Calculated properties

Within GGA-PBE, the point defect Ge_Ga in La2GaAlO6 [#148] (1 in 4) is found to have a lattice constant a of 5.535 Å, a lattice constant c of 13.37 Å, a mean distance from the doped site to its 6 nearest neighbours of 2.075 Å and a change in volume per atom of 1.395 %.
Within GGA-PBEsol, InSb-I is found to have a lattice constant a of 6.522 Å, a density of 5.665 g/cm³, a mean distance to the nearest neighbour of 2.824 Å and a shortest distance between two atoms of 2.824 Å. In the lab, it shows a = 6.479 Å (zincblende) and a density of 5780 kg/m³ (zincblende, 298 K).
CdZnSSe [#26] was studied in r²SCAN, where its lattice constant a equals 4.021 Å, its lattice constant b equals 7.091 Å, its lattice constant c equals 6.716 Å, its density equals 5.009 g/cm³, its mean distance to the nearest neighbour equals 2.435 Å and its shortest distance between two atoms equals 2.373 Å.
wurtzite GaN [#186] was studied in GGA-PBEsol, where its lattice constant a equals 3.182 Å, its lattice constant c equals 5.184 Å, its density equals 6.120 g/cm³, its mean distance to the nearest neighbour equals 1.945 Å and its mean distance from Ga to its 4 nearest neighbours equals 1.947 Å. Experimentally, it has a = 3.19 Å (300 K) and a density of 6.1 g/cm³ (hexagonal, 293 K).
Within PBE+D3(BJ), the point defect Cl_S (site 2 of 4) in ZrPtS4 [#156] (25% Cl) is found to have a lattice constant a of 3.532 Å, a lattice constant c of 11.25 Å, a mean distance from the doped site to its 3 nearest neighbours of 2.644 Å and a change in volume per atom of -0.482 %.
Within DFT-LDA, PtCu3 [#10] is found to have a lattice constant a of 4.309 Å, a lattice constant b of 2.692 Å, a lattice constant c of 8.537 Å, a density of 13.35 g/cm³, a mean distance to the nearest neighbour of 2.479 Å and a β of the conventional cell of 104.3 °.
Ga4P2AsSb [I-4] was studied in GGA-PBEsol, where its lattice constant a equals 5.663 Å and its lattice constant c equals 11.27 Å.
Within r²SCAN, Cd3S2Se [#8] is found to have a lattice constant a of 15.57 Å, a lattice constant b of 4.222 Å, a lattice constant c of 10.04 Å, a density of 5.014 g/cm³, a mean distance to the nearest neighbour of 2.562 Å and a β of the conventional cell of 105.2 °.
The point defect Co_Ni (next to 8 Al and 3 Ti) in Ti2Ni2Cu2Al9 [#156] (16.7% Co) was studied in GGA-PBEsol, where its lattice constant a equals 4.097 Å, its lattice constant c equals 15.76 Å, its mean distance from the doped site to its 11 nearest neighbours equals 2.592 Å and its change in volume per atom equals -0.083 %.
The point defect Mg_Cu in stannite-type Cu2ZnGeSe4 (1 in 8) was studied in GGA-PBEsol, where its lattice constant a equals 5.619 Å, its lattice constant c equals 11.16 Å, its mean distance from the doped site to its 4 nearest neighbours equals 2.546 Å and its change in volume per atom equals 2.559 %.
Within GGA-PBE, the point defect Cl_Se in Bi2O2Se [#139] (1 in 5) is found to have a lattice constant a of 3.968 Å, a lattice constant c of 12.23 Å, a mean distance from the doped site to its 20 nearest neighbours of 3.604 Å and a change in volume per atom of 0.687 %.
Within GGA-PBEsol, the point defect Fe_Zn (site 2 of 2) in Mg2Zn3O5 [#44] (1 in 9) is found to have a lattice constant a of 3.232 Å, a lattice constant b of 16.09 Å, a lattice constant c of 4.576 Å, a mean distance from the doped site to its 4 nearest neighbours of 1.957 Å and a change in volume per atom of 0.336 %.
The point defect Hf_Ta (site 3 of 3) in Ta5NbC6 [#10] (1 in 10) was studied in GGA-PBE, where its lattice constant a equals 5.503 Å, its lattice constant b equals 3.176 Å, its lattice constant c equals 7.777 Å, its mean distance from the doped site to its 6 nearest neighbours equals 2.273 Å and its change in volume per atom equals 0.807 %.
The point defect Ge_B in Zn2BVAs4 [#82] (1 in 4) was studied in GGA-PBEsol, where its lattice constant a equals 5.412 Å, its lattice constant c equals 10.94 Å, its mean distance from the doped site to its 4 nearest neighbours equals 2.436 Å and its change in volume per atom equals 3.051 %.
Within GGA-PBE, Al13Os4 [P-1] is found to have a lattice constant a of 4.241 Å, a lattice constant b of 7.815 Å and a lattice constant c of 9.108 Å.
Within GGA-PBEsol, Ga5PAs4 [#8] is found to have a lattice constant a of 6.878 Å, a lattice constant b of 3.973 Å and a lattice constant c of 16.35 Å.
The point defect Sn_Si (site 4 of 6) in IrNiSi2 [#25] (8.33% Sn) was studied in GGA-PBE, where its lattice constant a equals 2.930 Å, its lattice constant b equals 3.592 Å, its lattice constant c equals 15.10 Å, its mean distance from the doped site to its 6 nearest neighbours equals 2.522 Å and its change in volume per atom equals 3.132 %.
Within r²SCAN, the point defect B_P (next to 2 Mo and 4 Ta) in TaWMo2P4 [#25] (12.5% B) is found to have a lattice constant a of 3.191 Å, a lattice constant b of 3.226 Å, a lattice constant c of 11.19 Å, a mean distance from the doped site to its 6 nearest neighbours of 2.419 Å and a change in volume per atom of -2.641 %.
Within GGA-PBEsol, MnCoNi2B2 [#42] is found to have a lattice constant a of 4.127 Å, a lattice constant b of 7.165 Å, a lattice constant c of 6.944 Å, a density of 8.181 g/cm³, a mean distance to the nearest neighbour of 2.104 Å and a shortest distance between two atoms of 2.063 Å.
Within GGA-PBEsol, Fe8Co5Ni3 [P2/m] is found to have a lattice constant a of 5.294 Å, a lattice constant b of 3.137 Å and a lattice constant c of 10.86 Å.
LuScSi2O7 [C2] was studied in GGA-PBE, where its lattice constant a equals 6.663 Å, its lattice constant b equals 8.714 Å and its lattice constant c equals 4.740 Å.
LaAu3SnAl [#10] was studied in GGA-PBE, where its lattice constant a equals 5.818 Å, its lattice constant b equals 4.605 Å, its lattice constant c equals 5.494 Å, its density equals 11.01 g/cm³, its mean distance to the nearest neighbour equals 2.851 Å and its mean distance from Sn to its 8 nearest neighbours equals 2.964 Å.
Sb substituting for P in hexagonal Na3P [P63/mmc] (1 in 6) was studied in GGA-PBE, where its lattice constant a equals 5.034 Å, its lattice constant c equals 8.960 Å, its mean distance from the doped site to its 11 nearest neighbours equals 3.193 Å and its change in volume per atom equals 4.399 %.
GaAl2As2P [#156] was studied in r²SCAN, where its lattice constant a equals 3.966 Å, its lattice constant c equals 9.706 Å, its density equals 3.825 g/cm³, its mean distance to the nearest neighbour equals 2.413 Å and its shortest distance between two atoms equals 2.378 Å.
Within GGA-PBEsol, tetragonal BaNi2As2 is found to have a lattice constant a of 4.067 Å, a lattice constant c of 11.67 Å, a density of 6.960 g/cm³, a mean distance to the nearest neighbour of 2.542 Å and a shortest distance between two atoms of 2.332 Å. Experimentally, it has a = 4.136, c = 11.66 Å (ThCr2Si2 type, single crystal, 200 K, single-crystal neutron diffraction).
Within GGA-PBEsol, the point defect P_N (site 2 of 2) in delta-MoN [#186] (1 in 16) is found to have a lattice constant a of 5.740 Å, a lattice constant c of 5.682 Å, a mean distance from the doped site to its 6 nearest neighbours of 2.333 Å and a change in volume per atom of 2.942 %.
α-BeSO4 was studied in GGA-PBE, where its lattice constant a equals 4.600 Å and its lattice constant c equals 6.981 Å. Experiment gives BeSO4 (I-4) a = 4.493, c = 6.894 Å (tetragonal).
Within r²SCAN, LaRu4P12 [Im-3] is found to have a lattice constant a of 8.084 Å. As measured, it has a = 8.056 Å (filled skutterudite, Sn flux grown).
Within GGA-PBEsol, SnSi2O6 [C2] is found to have a lattice constant a of 9.201 Å, a lattice constant b of 4.869 Å and a lattice constant c of 5.686 Å.
Within r²SCAN, Ag2InGaSe4 [I-4] is found to have a lattice constant a of 6.079 Å, a lattice constant c of 11.45 Å, a density of 5.619 g/cm³, a mean distance to the nearest neighbour of 2.504 Å and a shortest distance between two atoms of 2.423 Å.
HfZr3CN3 [P3m1] was studied in r²SCAN, where its lattice constant a equals 3.196 Å and its lattice constant c equals 11.02 Å.
Within r²SCAN, the point defect B_C (next to 2 Hf and 4 Ta) in HfTaC2 [#123] (1 in 16) is found to have a lattice constant a of 3.221 Å, a lattice constant c of 4.541 Å, a mean distance from the doped site to its 6 nearest neighbours of 2.279 Å and a change in volume per atom of 0.607 %.